Computed values

LiTlAgBr3 (P21/m) / r2SCAN+rVV10 shifted to the HSE06 gap / refractive index n along [010] at λ = 589 nm 2.12 / refractive index (589 nm, 46° from c) 2.13 / real part of the refractive index at 589 nm with the electric field 30° off the a axis 2.18
C12H12Dy2N2O16 (P-1) / r2SCAN+rVV10 / density of states effective mass for electrons 13 mₑ / conduction-band effective DOS at 300 K 1.2e+21 cm⁻³ / energy offset of the second conduction band from the first 0.21 eV / hole mass 7.3 mₑ / valence-band density-of-states effective mass 7.4 mₑ / Nv at 300 K 5e+20 cm⁻³